First-principles data

With DFT (r2SCAN), we obtain for intermetallic NiCuZn [Imm2, #44] a magnetization M of 0.00 μB/atom.

With DFT (r2SCAN), we obtain for HgSb2O6 [P-31m, #162] a magnetization M of 0.00 μB/atom.

Calculations on intermetallic MgBi [P4/nmm, #129] with a learned potential, on a structure that the potential relaxed and DFT didn't yield a V_MLIP (MLIP-relaxed geometry, not DFT-relaxed) of 26.76 Å³/atom, a formation energy from a machine-learning potential on its own relaxed structure without DFT relaxation of -0.139 eV per atom and a MLIP energy above competing phases (MLIP-relaxed structure, no DFT relaxation) of 127 meV/atom.

Calculations on Ag2ZnBr4 (silver zinc bromide) [Fd-3m, #227] with r2SCAN+rVV10 yield a ρ of 5.48 g/cm3, an energy relative to competing phases of 25 meV/atom and a cohesive energy of 2.65 eV per atom.

With VASP (r2SCAN) with the Fermi model, we obtain for boron-doped silicon (1×10¹⁸ cm⁻³) topped by 35 nm doped with phosphorus to 2×10²⁰ cm⁻³, after a drive-in of 3 s at 1000 °C a junction movement during drive-in of 18.0 nm, a sheet resistance of 195 Ω/sq, an inverse slope of the doping profile at the junction of 1.68 nm/decade and an active dopant concentration at the surface of 14.0 10¹⁹ cm⁻³.

With hybrid DFT (HSE06), we obtain for Cs2AgSbCl6 [R-3m] a computed energy gap of 2.80 eV.

With DFT (r2SCAN), we obtain for HoAl3C3 (holmium aluminum carbide) [P63/mmc, #194] a mean atomic volume of 12.4 Å³/atom.

With DFT (r2SCAN), we obtain for BaSnF6 [R-3m] a magnetization M of 0.00 μB/atom.

With our DFT code (PBEsol), we obtain for Si: the Si(001) surface with 1 B, 2 P and 2 H added, and 2 Si removed, structure 20474e an E − E_initial of -0.44 eV.

Calculations on a (10-10)-oriented surface of intermetallic BaPt [P63/mmc, #194] with DFT-PBE yield a specific surface energy of 0.52 J/m2.

Calculations on CaLaPtGe (calcium lanthanum platinum germanide) [Amm2, #38] with DFT (r2SCAN) yield a magnetization M of 0.00 μB/atom.

With r2SCAN+rVV10, we obtain for Tl2MoS4 [I-42m] a mean atomic volume of 28.9 Å³/atom.

Calculations on SmNi2Ge2 (samarium nickel germanide) [I4/mmm, #139] with DFT (r2SCAN) yield a ρ of 8.39 g/cm3, an energy relative to competing phases of -65 meV/atom and a DOS(EF) of 0.64 per eV per atom.

With r2SCAN+rVV10, we obtain for intermetallic Hf3Rh4Hg2 [I4/mmm, #139] a ρ of 14.13 g/cm3, an energy relative to competing phases of 49 meV/atom, a cohesive energy of 5.67 eV per atom and a DOS(EF) of 0.49 per eV per atom.

With effective-mass theory with HSE06 parameters and dopant level, we obtain for strained Si with [Al] = 1×10¹⁷ cm⁻³ and ε = +0.6% a binding energy of 39.9 meV.

Calculations on NaCu2Se2 (sodium copper selenide) [I4/mmm, #139] with DFT-PBE yield a ΔEf of -0.45 eV per atom.